Simulation summary

trigonal SnSi₅C₆ [No. 156], -1.5% uniaxial deformation along [0001] by GFN1-xTB (tight binding) => strain energy per atom 3.288 meV per atom, uniaxial stress (tension positive) -6.103 GPa
monoclinic InCu₇O₄ [No. 12], (001)-plane biaxial strain: +2.25% by MACE-MPA-0 (machine-learned potential) => strain energy per atom 1.978 meV per atom, mean in-plane stress σ_∥ (positive = tensile) 0.963 GPa
trigonal Ag₂CuIn [No. 156], under +4.5% shear between [11-20] and [0001] by PET-OMat-S (machine-learned potential) => strain energy per atom 3.803 meV per atom, σ_shear 1.473 GPa
tetragonal Hg₂SeTe [No. 115], -4.5% uniaxial deformation along [001] by Stillinger-Weber (force field) => strain energy per atom 6.432 meV per atom, uniaxial stress (tension positive) -1.426 GPa
trigonal InGaSb₂ [No. 156], under +4.5% shear between [11-20] and [1-100] by PET-MAD-S 1.6 (machine-learned potential) => strain energy per atom 4.966 meV per atom, σ_shear 1.097 GPa
rhombohedral Sn₃PtS₈ [No. 166], (0001)-plane biaxial strain: +0.8% by DFT-PBEsol => strain energy per atom 0.730 meV per atom, mean in-plane stress σ_∥ (positive = tensile) 0.706 GPa
stishovite (silicon(IV) oxide), +1.5% uniaxial deformation along [110] by CHGNet 0.3.0 (machine-learned potential) => strain energy per atom 2.200 meV per atom, uniaxial stress (tension positive) 6.437 GPa
monoclinic In₅AlN₆ [No. 8], +1.5% uniaxial deformation along [100] by DFT-PBEsol => strain energy per atom 1.604 meV per atom, uniaxial stress (tension positive) 2.474 GPa
rhombohedral Ge₂Si₃ [No. 166], (11-20)-plane biaxial strain: +3% by DFT-PBE => strain energy per atom 20.42 meV per atom, mean in-plane stress σ_∥ (positive = tensile) 4.894 GPa
SnPb2S3 [I4/mmm], -1.5% uniaxial strain along [001] by DFT-PBE => strain energy per atom 2.436 meV per atom, uniaxial stress (tension positive) -1.994 GPa
t-lanthanum orthoniobate, (001)-plane biaxial strain: -1.5% by DFT-PBEsol => strain energy per atom 5.199 meV per atom, mean in-plane stress σ_∥ (positive = tensile) -3.964 GPa
monoclinic Ga₆N₅P [No. 8], +4.5% uniaxial deformation along [010] by DFT (r2SCAN) => strain energy per atom 18.92 meV per atom, uniaxial stress (tension positive) 10.51 GPa
monoclinic In₃AlN₄ [No. 7], (001)-plane biaxial strain: -1% by GFN1-xTB (tight binding) => strain energy per atom 1.589 meV per atom, mean in-plane stress σ_∥ (positive = tensile) -1.395 GPa
trigonal MgZnO₂ [No. 156], +3% uniaxial deformation along [0001] by DFT-PBEsol => strain energy per atom 3.882 meV per atom, uniaxial stress (tension positive) 3.834 GPa
Bi₂AsSb₃Se₄Te₅, nanosheet, uniaxial ε = +2.4% along the shortest lattice translation by DFT (LDA) => strain energy per atom 3.426 meV per atom, uniaxial stress (tension positive) 1.548 N/m
21R-carborundum, +0.75% uniaxial deformation along [0001] by non-SCC DFTB (tight binding) => strain energy per atom 0.863 meV per atom, uniaxial stress (tension positive) 3.425 GPa
tetragonal MoWO₆ [No. 123], (001)-plane biaxial strain: +0.5% by PET-OMat-S (machine-learned potential) => strain energy per atom 1.255 meV per atom, mean in-plane stress σ_∥ (positive = tensile) 2.808 GPa
monoclinic ZrPtS₂Se₂ [No. 12], (100)-plane biaxial strain: -1% by CHGNet 0.3.0+D3(BJ) (machine-learned potential) => strain energy per atom 0.887 meV per atom, mean in-plane stress σ_∥ (positive = tensile) -0.769 GPa
tetragonal RbKCl₂ [No. 123], -2.4% [001] uniaxial strain, lateral dimensions fixed by PET-OMAD-S (machine-learned potential) => strain energy per atom 2.435 meV per atom, uniaxial stress (tension positive) -1.194 GPa
rhombohedral LiTaO₃ (lithium metatantalate) [No. 167], +2% [0001] uniaxial strain, lateral dimensions fixed by DFT-PBEsol => strain energy per atom 3.705 meV per atom, uniaxial stress (tension positive) 5.543 GPa
tetragonal MnFeCo [No. 107], +2% [100] uniaxial strain, lateral dimensions fixed by MEAM (force field) => strain energy per atom 2.729 meV per atom, uniaxial stress (tension positive) 3.676 GPa
tetragonal CuS (copper(II) sulphide) [No. 131], +1.6% uniaxial deformation along [100] by MACE-MPA-0 (machine-learned potential) => strain energy per atom 0.961 meV per atom, uniaxial stress (tension positive) 1.077 GPa
Cu2OSe [P-4m2], +0.8% biaxial strain in the (001) plane by PET-OMat-S (machine-learned potential) => strain energy per atom 0.632 meV per atom, mean in-plane stress σ_∥ (positive = tensile) 0.837 GPa
orthorhombic CSi₇ [No. 38], -0.5% uniaxial deformation along [010] by PET-OMat-S (machine-learned potential) => strain energy per atom 0.270 meV per atom, uniaxial stress (tension positive) -0.824 GPa
monoclinic OsFeNi₆ [No. 12], (001)-plane biaxial strain: +3% by MACE-MPA-0 (machine-learned potential) => strain energy per atom 21.93 meV per atom, mean in-plane stress σ_∥ (positive = tensile) 9.370 GPa
PtNi3Si4 [Pm], -1.5% biaxial strain in the (001) plane by GFN1-xTB (tight binding) (remark: doubtful: it relaxed to a cell whose proportions differ from the given one's by over 8%) => strain energy per atom 2.173 meV per atom, mean in-plane stress σ_∥ (positive = tensile) -1.510 GPa
orthorhombic LiSbO₂ [No. 51], (001)-plane biaxial strain: +1% by DFT-PBE => strain energy per atom 1.350 meV per atom, mean in-plane stress σ_∥ (positive = tensile) 1.711 GPa
L12 TaCo₃ [No. 221], (111)-plane biaxial strain: +1.5% by DFT-PBEsol (remark: doubtful) => strain energy per atom 9.006 meV per atom
scheelite-type NaO₄I [No. 88], (001)-plane biaxial strain: -1.5% by PET-OMAD-S+D3(BJ) (machine-learned potential) => strain energy per atom 1.561 meV per atom, mean in-plane stress σ_∥ (positive = tensile) -1.256 GPa
hexagonal SnGe₃ [No. 186], (0001)-plane biaxial strain: -0.5% by MACE-MPA-0 (machine-learned potential) => strain energy per atom 0.494 meV per atom, mean in-plane stress σ_∥ (positive = tensile) -0.609 GPa
trigonal HgCdSTe [No. 156], +1.5% uniaxial deformation along [11-20] by DFT-PBEsol => strain energy per atom 0.705 meV per atom, uniaxial stress (tension positive) 0.587 GPa
In4TeSe2S [P3m1], -1.2% uniaxial strain along [1-100] by SevenNet-l3i5+D3(BJ) (machine-learned potential) => strain energy per atom 0.518 meV per atom, uniaxial stress (tension positive) -0.452 GPa